{"formula": "Zn2SnO4 (P4122) with Cl/(Cl+O) = 1.56% (7.7×10²⁰ cm⁻³)", "case": "periodic array of neutral dopants, site beside 3 Zn and 1 Sn, at the undoped r2SCAN lattice, no spin-orbit coupling", "xc": "TASK on r²SCAN geometries", "remark": "not checked against measurements", "Fermi level above the conduction band edge (undoped host with as many electrons in jellium) [eV]": 0.893}
{"formula": "α-Ga2O3 (R-3c) with Hf on 6.25% of the Ga sites (2.6×10²¹ cm⁻³)", "case": "periodic array of neutral dopants, at the undoped r2SCAN lattice, no spin-orbit coupling", "xc": "LAK on r²SCAN geometries", "remark": "not checked against measurements", "Fermi level above the conduction band edge (undoped host with as many electrons in rigid bands) [eV]": 1.784, "density of states at the Fermi level (undoped host with as many electrons in rigid bands) [per eV per cm³]": 3e+21}
{"formula": "bulk ZnO (P63mc) in which vanadium occupies 2.78% of the zinc positions (impurity density 1.2×10²¹ cm⁻³)", "case": "periodically doped with neutral impurities, r2SCAN cell parameters from before doping, excluding SOC", "xc": "TASK on r²SCAN geometries", "remark": "not checked against measurements", "Fermi level above the conduction band edge [eV]": 1.087}
{"formula": "ZnSe (F-43m) with I on 1.56% of the Se sites (3.4×10²⁰ cm⁻³)", "case": "periodic array of neutral dopants, at the undoped r2SCAN lattice, no spin-orbit coupling", "xc": "TASK on r²SCAN geometries", "remark": "not checked against measurements", "Fermi level above the conduction band edge (undoped host with as many electrons in rigid bands) [eV]": 0.766, "density of states at the Fermi level (undoped host with as many electrons in rigid bands) [per eV per cm³]": 9.4e+20}
{"formula": "cubic BN (F-43m) with S/(S+N) = 3.12% (2.7×10²¹ cm⁻³)", "case": "periodically doped with neutral impurities, r2SCAN cell parameters from before doping, excluding SOC", "xc": "r2SCAN", "remark": "not checked against measurements", "Fermi level above the conduction band edge [eV]": 0.704}
{"formula": "Zn2SnO4 (P4122) with Sb on 12.5% of the Sn sites (1.5×10²¹ cm⁻³)", "case": "periodic array of neutral dopants, at the undoped r2SCAN lattice, no spin-orbit coupling", "xc": "r2SCAN", "remark": "not checked against measurements", "Fermi level above the conduction band edge (undoped host with as many electrons in jellium) [eV]": 1.388}
{"formula": "Al-doped MgZnO2 (Pmc2₁), 12.5% Al_Mg, 2.6×10²¹ cm⁻³", "case": "ordered alloy, periodic dopants in charge state q = 0, undoped lattice parameters from r2SCAN, w/o SOC", "xc": "r2SCAN", "remark": "not checked against measurements", "Fermi level above the conduction band edge (undoped host with as many electrons in rigid bands) [eV]": 1.563, "density of states at the Fermi level (undoped host with as many electrons in rigid bands) [per eV per cm³]": 3.4e+21}
{"formula": "InGaZnO4:Sb (R3m) at a doping concentration of 4.9×10²⁰ cm⁻³ (4% of Zn replaced)", "case": "Ga and Zn ordered into separate layers, periodic C1h impurity centers in the neutral charge state, lattice vectors from r2SCAN before doping, SOC off", "xc": "TASK on r²SCAN geometries", "remark": "not checked against measurements", "Fermi level above the conduction band edge (undoped host with as many electrons in jellium) [eV]": 0.718}
{"formula": "Zn2SnO4 (P4122) with W/(W+Sn) = 6.25% (7.7×10²⁰ cm⁻³)", "case": "periodically doped with neutral impurities, r2SCAN cell parameters from before doping, excluding SOC", "xc": "TASK on r²SCAN geometries", "remark": "not checked against measurements; the band is ill-defined, so it's taken as rigid; dopant states pin the Fermi level, so the carrier count is an estimate", "Fermi level above the conduction band edge [eV]": 0.533}
{"formula": "Al-substituted ZnTe (F-43m, 1.56% Al occupancy on the Zn site, 2.8×10²⁰ cm⁻³)", "case": "ordered neutral dopants, r2SCAN+rVV10 lattice parameters of the pristine host, spin-orbit coupling neglected", "xc": "TASK on r²SCAN geometries", "remark": "not checked against measurements; the sampled k-points may miss some valleys", "Fermi level above the conduction band edge (undoped host with as many electrons in jellium) [eV]": 0.389}
{"formula": "P-4m2 phase of GaAlAs2 in which silicon substitutes for 12.5% of the gallium atoms (1.4×10²¹ dopants per cm³)", "case": "ordered alloy, periodic dopants in charge state q = 0, undoped lattice parameters from r2SCAN, w/o SOC", "xc": "LAK on r²SCAN geometries", "remark": "not checked against measurements", "Fermi level above the conduction band edge (undoped host with as many electrons in rigid bands) [eV]": 0.498, "density of states at the Fermi level (undoped host with as many electrons in rigid bands) [per eV per cm³]": 7.5e+21}
{"formula": "GaAlAs2 (space group P-4m2) in which Te replaces 1.56% of the As atoms (3.4×10²⁰ cm⁻³)", "case": "ordered alloy, periodic dopants in charge state q = 0, undoped lattice parameters from r2SCAN, w/o SOC", "xc": "LAK on r²SCAN geometries", "remark": "not checked against measurements; the sampled k-points may miss some valleys", "Fermi level above the conduction band edge [eV]": 0.307}
{"formula": "cubic SrTiO3 (Pm-3m) with Sb/(Sb+Ti) = 6.25% (1.0×10²¹ cm⁻³)", "case": "periodically doped with neutral impurities, r2SCAN cell parameters from before doping, excluding SOC", "xc": "TASK on r²SCAN geometries", "remark": "not checked against measurements; forms that distort the whole host were lower", "Fermi level above the conduction band edge [eV]": 0.142}
{"formula": "bulk ZnO (P63mc) in which vanadium occupies 6.25% of the zinc positions (impurity density 2.6×10²¹ cm⁻³)", "case": "periodically doped with neutral impurities, r2SCAN cell parameters from before doping, excluding SOC", "xc": "HSE06 on r²SCAN geometries", "remark": "not checked against measurements", "Fermi level above the conduction band edge (undoped host with as many electrons in jellium) [eV]": 1.854}
{"formula": "Al-doped Zn2SnO4 (P4122), 6.25% Al_Zn, 1.5×10²¹ cm⁻³", "case": "ordered array of neutral impurities, 6 nearest-neighbor O, pure host's r2SCAN lattice, local symmetry 2, spin-orbit coupling neglected", "xc": "LAK on r²SCAN geometries", "remark": "not checked against measurements", "Fermi level above the conduction band edge [eV]": 1.342}
{"formula": "cubic ZnS (F-43m) with Br/(Br+S) = 6.25% (1.6×10²¹ cm⁻³)", "case": "periodically doped with neutral impurities, r2SCAN cell parameters from before doping, excluding SOC", "xc": "TASK on r²SCAN geometries", "remark": "not checked against measurements; the Fermi level is uncertain; the sampled k-points may miss some valleys", "Fermi level above the conduction band edge [eV]": 0.966}